Computed values

Formula	Space group	Functional	Remark	Result
monoclinic La2Fe2Si2C	C2/m	r2SCAN	-	average DOS within approximately ±0.4 eV of the Fermi level 0.487 states/eV per atom; maximum zone-centre phonon frequency ω_max of the modelled cell 813.0 cm⁻¹
orthorhombic BaCuAg	Amm2	rVV10	-	average DOS within approximately ±0.4 eV of the Fermi level 0.442 states/eV per atom
tetragonal VRhIn	P4/nmm	PBEsol	doubtful	average DOS within approximately ±0.4 eV of the Fermi level 0.759 states/eV per atom
Sn4P7N	R3	PBEsol	-	average DOS within approximately ±0.4 eV of the Fermi level 0.256 states/eV per atom; excess enthalpy over a mechanical mixture of Pa-3 SnN2 and Pa-3 SnP2 50.12 meV/atom